Computed values

* Cd2AlBiO6 [R3]: HLE16 calculated widest band gap in the vicinity of the Fermi level 2.694 eV, calculated energy gap between occupied and unoccupied states 1.380 eV
* BiOPSr₄ [I4mm, No. 107], tin substituting for bismuth (Sn_Bi), 1 in 5: r2SCAN meta-GGA (remark: doubtful) energy of substitution 1.67 eV
* wolframite InO₄Ta, phosphorus substituting for oxygen (P_O) (next to 1 In and 2 Ta), 3.12% P: r2SCAN meta-GGA a-axis length 4.869 Å, length of lattice vector b 5.854 Å, unit cell dimension c 5.220 Å, average of the 3 shortest interatomic distances from the doping site 2.428 Å, atomic volume change ΔΩ/Ω0 2.485 %
* NbPTa₂ (010) [Cmcm, No. 63], 4.8 Å film: HSE06 hybrid DFT calculated energy band gap 0.00 eV
* lacunar spinel GaMo₄S₈ [F-43m, No. 216]: HSE06 hybrid DFT (remark: doubtful: the cells may differ in a second way, such as a distortion that only some of them made, so their differences needn't come from the stated change) density of electronic states g(E) within roughly 0.4 eV on either side of the Fermi level 0.319 states/eV per atom
* Ag₂AuIn [P4/mmm, No. 123], neutral gold vacancy (V_Au), 32-atom cell, from the pure elements: r²SCAN+D3(BJ) (remark: doubtful: it includes the strain energy of another functional's geometry) energy of formation 0.87 eV
* Pb2GeBr6 [P-31m], sheet, 1 layer: DFT-LDA calculated minimum vertical band gap 2.383 eV
* OTi₃Zn [Cmcm, No. 63], neutral titanium vacancy (V_Ti) (site 2 of 2), 30-atom cell, from the pure elements: r²SCAN+D3(BJ) energy of formation 2.58 eV
* HfSe₆Sn₂ [R-3, No. 148]: r2SCAN meta-GGA calculated minimum vertical band gap 0.835 eV
* Al₂As₇In₅ [I-4m2, No. 119]: r2SCAN meta-GGA a-axis length 4.233 Å, unit cell dimension c 41.79 Å
* LaNiO3 [C2/c]: r2SCAN meta-GGA (remark: doubtful) density of electronic states g(E) within roughly 0.2 eV on either side of the Fermi level 0.115 states/eV per atom, spin polarization ratio near the Fermi energy 99.99 %, maximum local spin moment 1.008 μB
* AgFPbSe (100) [P4/nmm, No. 129], 8.2 Å film: DFT (PBEsol) EA 3.57 eV